Computed values

r2SCAN+rVV10 with HSE06 band edges gives Nb₃Sn(110) on La₂Zr₂O₇(110) (remark: this method failed a lab check: a barrier's change between two metals on one substrate) a φBn of 1.37 eV and a φBp of 4.18 eV.

r2SCAN+rVV10 with HSE06 band edges gives Mg(101̄1) on MgH₂(110) (remark: this method failed a lab check: a barrier's change between two metals on one substrate) a φBn of 1.29 eV and a φBp of 3.59 eV.